Simulation summary

According to mTASK, ZnMg4Te5 (R3m) has a mean electron effective mass of 0.23 m_e.
According to WC, ScAl6GaAs8 (P3m1) has a hole mass (harmonic mean over directions) of 0.282 m_e.
According to DFT (r2SCAN), yttrium ruthenate pyrochlore (-3% biaxial strain in (001), no Poisson relaxation) (remark: doubtful: the average over energy may be far from the value at the Fermi level itself, and can even change the other way) has a density of states within about 0.4 eV of the Fermi level of 0.238 states/eV per atom.
At the PET-OMat-S (machine-learned potential) level, SnGe3Si10 (R3m) ((0001)-plane biaxial strain: -2%) shows a volume of 21.3 Å³/atom.
According to DFT (PBEsol), Ga3InAsSb3 (P3m1) has a reflectance at 589 nm of 45.86 %, a refractive index at 589 nm of 4.859, an extinction coefficient at 589 nm of 1.254, a refractive index at 193 nm of 0.761 and an extinction coefficient at 193 nm of 2.257.
According to LAK, VLiCs2I6 (P-3m1) has a calculated band gap of 0.00 eV.
According to DFT (r2SCAN), NiPd2Ta (I4/mmm) has an elastic constant C13 of 176.5 GPa, an elastic constant C33 of 352.4 GPa, an elastic constant C44 of 116.9 GPa, a Poisson's ratio (Hill average) of 0.317, a longitudinal speed of sound in a polycrystal of 5.254 km/s and a transverse speed of sound in a polycrystal of 2.721 km/s.
At the MS-B86bl level, CoMn5 (P-62m) shows a formation energy of 0.20 eV/atom.